First-principles data

Within MACE-MPA-0 (machine-learned potential), the Ir-Ni compound Ir2Ni (space group P-3m1, no. 164) (+1% [11-20] uniaxial strain) is found to have an energy relative to the unstrained cell of 1.864 meV/atom and a uniaxial stress, positive in tension of 4.355 GPa.

Al2PBi (space group I-42d) (+1.5% uniaxial strain along [001]) was studied in r2SCAN, where its energy relative to the unstrained cell equals 1.189 meV/atom and its uniaxial stress, positive in tension equals 1.013 GPa.

the Co-Pt compound CoPt3 (space group C2/m, no. 12) (biaxially strained by +3.6% in the (001) plane, cell otherwise fixed) was studied in PET-OMat-S (machine-learned potential), where its energy relative to the unstrained cell equals 53.63 meV/atom and its mean in-plane stress, positive in tension equals 14.88 GPa.

niobium(V) oxide (space group C2/m, no. 12) (-0.8% [100] uniaxial strain) was studied in r2SCAN+rVV10 (remark: doubtful: it relaxed to a cell whose proportions differ from the given one's by over 8%), where its energy relative to the unstrained cell equals 0.162 meV/atom and its uniaxial stress, positive in tension equals -0.405 GPa.

Within PBEsol, the magnesium zinc oxide MgZnO2 (space group Cmmm, no. 65) ((001)-plane biaxial strain: -1.5%) is found to have an energy relative to the unstrained cell of 2.231 meV/atom and a mean in-plane stress, positive in tension of -1.788 GPa.

Within MEAM (force field), rock salt niobium monocarbide (strained +3.6% in shear between [110] and [001]) is found to have an energy relative to the unstrained cell of 8.249 meV/atom and a shear stress of 6.154 GPa.

Within r2SCAN+D3(BJ)-ATM, wurtzite beryllia (strained +6.75% in shear between [1-100] and [11-20]) is found to have an energy relative to the unstrained cell of 16.41 meV/atom and a shear stress of 11.43 GPa.

Al1 B1 N2 (space group Pm, no. 6) (uniaxial [100] strain of +2%, laterally clamped) was studied in r2SCAN+rVV10, where its energy relative to the unstrained cell equals 2.980 meV/atom and its uniaxial stress, positive in tension equals 4.957 GPa.

Within MACE-MPA-0 (machine-learned potential), barium disilicide (space group P6/mmm, no. 191) (-0.5% [11-20] uniaxial strain) is found to have an energy relative to the unstrained cell of 0.074 meV/atom and a uniaxial stress, positive in tension of -0.191 GPa.

Br2 C1 Y2 (space group R-3m, no. 166) (strained +3.6% in shear between [11-20] and [0001]) was studied in rVV10, where its energy relative to the unstrained cell equals 1.018 meV/atom and its shear stress equals 0.371 GPa.

Within LDA, 1T-vanadium diselenide (strained +1.5% in shear between [1-100] and [11-20]) (remark: doubtful) is found to have an energy relative to the unstrained cell of 0.831 meV/atom and a shear stress of 0.962 GPa.

Within PET-OMat-S (machine-learned potential), Sn2Ge5Si (space group P3m1) (+1.5% uniaxial strain along [0001]) is found to have an energy relative to the unstrained cell of 1.926 meV/atom and a uniaxial stress, positive in tension of 1.549 GPa.

C2 Mg1 Mn1 O6 (space group R-3, no. 148) (biaxially strained by -1.5% in the (10-10) plane, cell otherwise fixed) was studied in PET-OMat-S (machine-learned potential), where its energy relative to the unstrained cell equals 3.355 meV/atom and its mean in-plane stress, positive in tension equals -3.684 GPa.

the Ni-Al compound Ni5Al3 (space group Cmmm, no. 65) ((100)-plane biaxial strain: +1%) was studied in PET-OMat-S (machine-learned potential), where its energy relative to the unstrained cell equals 1.083 meV/atom and its mean in-plane stress, positive in tension equals 1.450 GPa.

Within LDA, Ge2 S1 Sn2 Te3 (space group R3m, no. 160) ((0001)-plane biaxial strain: -1.5%) is found to have an energy relative to the unstrained cell of 3.464 meV/atom and a mean in-plane stress, positive in tension of -1.399 GPa.

face-centered cubic platinum ((110)-plane biaxial strain: -0.5%) was studied in EAM (force field), where its energy relative to the unstrained cell equals 0.726 meV/atom and its mean in-plane stress, positive in tension equals -1.590 GPa.

Within HSE06, WC-type zirconium monotelluride (biaxially strained by +2.4% in the (10-10) plane, cell otherwise fixed) is found to have an energy relative to the unstrained cell of 21.13 meV/atom and a mean in-plane stress, positive in tension of 5.644 GPa.

Ba4 Ge1 S4 Se4 Si1 (space group Pm, no. 6) (+1.5% [010] uniaxial strain) was studied in r2SCAN+D3(BJ)-ATM, where its energy relative to the unstrained cell equals 1.128 meV/atom and its uniaxial stress, positive in tension equals 0.815 GPa.

Mo1 Se2 Te6 W3 (space group P3m1, no. 156) (+1.2% [1-100] uniaxial strain) was studied in rVV10, where its energy relative to the unstrained cell equals 1.360 meV/atom and its uniaxial stress, positive in tension equals 1.428 GPa.

Within PBEsol, 2H-silicon carbide (space group P63mc, no. 186) (strained +3.6% in shear between [11-20] and [1-100]) is found to have an energy relative to the unstrained cell of 8.220 meV/atom and a shear stress of 7.072 GPa.

Within BLYP, cubic perovskite caesium cadmium chloride (biaxially strained by +4.5% in the (001) plane, cell otherwise fixed) is found to have an energy relative to the unstrained cell of 22.28 meV/atom and a mean in-plane stress, positive in tension of 2.196 GPa.

Ge5 Si3 (space group Pm, no. 6) ((001)-plane biaxial strain: +1.2%) was studied in PBEsol, where its energy relative to the unstrained cell equals 3.489 meV/atom and its mean in-plane stress, positive in tension equals 2.114 GPa.

the sodium cadmium tin sulfide Na2CdSnS4 (space group I-4, no. 82) (strained +3.38% in shear between [110] and [001]) was studied in PBEsol, where its energy relative to the unstrained cell equals 1.426 meV/atom and its shear stress equals 0.514 GPa.

the barium molybdenum oxide Ba3MoO6 (space group C2/m, no. 12) ((001)-plane biaxial strain: -0.75%) was studied in SevenNet-l3i5 (machine-learned potential), where its energy relative to the unstrained cell equals 0.637 meV/atom and its mean in-plane stress, positive in tension equals -0.768 GPa.

Cs1 I1 O6 Ti1 (space group P312, no. 149) ((0001)-plane biaxial strain: -2%) was studied in r2SCAN+D3(BJ), where its energy relative to the unstrained cell equals 9.514 meV/atom and its mean in-plane stress, positive in tension equals -4.483 GPa.

lithium hafnium chloride (space group R-3, no. 148) (-3% [11-20] uniaxial strain) was studied in PET-OMat-S+D3(BJ) (machine-learned potential), where its energy relative to the unstrained cell equals 2.899 meV/atom and its uniaxial stress, positive in tension equals -1.440 GPa.

the Mg-Sc-Cu compound MgScCu4 (space group F-43m, no. 216) (+2% [111] uniaxial strain) was studied in SevenNet-l3i5 (machine-learned potential), where its energy relative to the unstrained cell equals 2.066 meV/atom and its uniaxial stress, positive in tension equals 2.247 GPa.

Within PBEsol, Cd1 S3 Te1 Zn3 (space group P3m1, no. 156) (uniaxial [1-100] strain of +1.5%, laterally clamped) is found to have an energy relative to the unstrained cell of 1.517 meV/atom and a uniaxial stress, positive in tension of 1.417 GPa.

the tantalum iridium silicide TaIrSi (space group F-43m, no. 216) ((001)-plane biaxial strain: -1.5%) was studied in BLYP, where its energy relative to the unstrained cell equals 6.442 meV/atom and its mean in-plane stress, positive in tension equals -3.845 GPa.

Within r2SCAN, the sodium lithium thallium iodide Na2LiTlI4 (space group Cmmm, no. 65) ((010)-plane biaxial strain: +0.5%) is found to have an energy relative to the unstrained cell of 0.198 meV/atom and a mean in-plane stress, positive in tension of 0.180 GPa.

As1 Ga1 In4 Sb4 (space group Imm2, no. 44) ((001)-plane biaxial strain: +2.4%) was studied in r2SCAN, where its energy relative to the unstrained cell equals 7.475 meV/atom and its mean in-plane stress, positive in tension equals 1.503 GPa.

MgCd2S3 (space group P-3m1) (+1.5% biaxial strain in the (0001) plane) was studied in r2SCAN, where its energy relative to the unstrained cell equals 4.005 meV/atom and its mean in-plane stress, positive in tension equals 2.160 GPa.